Within MACE-MPA-0 (machine-learned potential), MoRh in Cmmm, no. 65 is found to have an average volume per atom of 14.8 A^3/atom.
MnPt3O6 in Cmmm, no. 65 was studied in PBEsol (remark: not the ground state), where its average volume per atom equals 11.3 A^3/atom.
Within SCAN+rVV10, CaNbNO2 in P4mm is found to have an average volume per atom of 13.4 A^3/atom.
Within PBEsol, Mg2SeTe in P3m1 is found to have an average volume per atom of 29.6 A^3/atom.
Within r2SCAN, HfZr2Ta3Mn6 in Cmmm, no. 65 is found to have an average volume per atom of 15.0 A^3/atom.
HfPtAu2 in P4/mmm was studied in HSE12s, where its average volume per atom equals 17.8 A^3/atom.
GaBi in Fm-3m, no. 225 was studied in PET-MAD-S 1.6 (machine-learned potential), where its average volume per atom equals 26.1 A^3/atom.
AlGaTe3 in P2_1/m, no. 11 was studied in r²SCAN+rVV10, where its average volume per atom equals 32.0 A^3/atom.